Q: What does vdW-DF2 give for an orthorhombic SnTa2Se4(100) slab [Imm2, No. 44] (3.4 Å film) (remark: doubtful: it includes the strain energy of another functional's geometry)?
A: The surface energy is 0.47 J/m².

Q: What does PBEsol give for hexagonal Al3CuNb2 [P6_3/mmc, No. 194]?
A: The formation energy is -0.41 eV per atom.

Task: estimate the PBEsol result for cubic PdIrLa2 [Fm-3m, No. 225].
Answer: formation energy -0.64 eV per atom

Task: estimate the r2SCAN result for Ge substituting for Si in Co3Si [I4/mcm] (1 in 8) (remark: doubtful: the cell isn't fully relaxed).
Answer: density of states within about 0.4 eV of the Fermi level 0.950 states/eV per atom, spin polarisation near the Fermi level -62.44 %, net spin moment of the cell 25.99 μB and largest spin moment on one atom 1.433 μB

Task: estimate the HSEsol+SOC result for orthorhombic Y2CaSe4 [Imma, No. 74].
Answer: electron effective mass 0.39 electron masses

Q: What does BLYP give for Ti3TaC2N2 [R-3m]?
A: The density of states within about 0.4 eV of the Fermi level is 0.387 states/eV per atom.

Task: estimate the HSE06 result for a slab model of the (001) surface of PbLiCsSe2 (about 10 Å thick (on the ordered crystal's own axes)).
Answer: electron affinity 1.96 eV

Q: What does LDA give for neutral V_Se (site 7 of 7) in monoclinic Mo3WSe7Te [Pm, No. 6] (24-atom cell, from the pure elements) (remark: doubtful: it includes the strain energy of another functional's geometry)?
A: The formation energy is 3.28 eV.

Q: What does PET-OMAD-S (machine-learned potential) give for the (010) surface of TiMo2NbC4 [C2/m] (4.6 Å film)?
A: The surface energy is 3.07 J/m².

Task: estimate the PBEsol result for Ga_Zn (site 6 of 6) in triclinic InZn3CuS5 [P1, No. 1] (1 in 12).
Answer: computed widest gap near the Fermi level 0.770 eV and computed gap between filled and empty levels 0.000 eV

Task: estimate the PBEsol result for a tetragonal VZn2AcN4(100) slab [I-42m, No. 121] (8.0 Å film).
Answer: ionization energy 5.17 eV

Q: What does GW (G0W0 from HSE06) give for monoclinic MgCa2Li4Si2N6 [C2/m, No. 12]?
A: The computed widest gap near the Fermi level is 5.156 eV and the computed gap between filled and empty levels is 5.156 eV.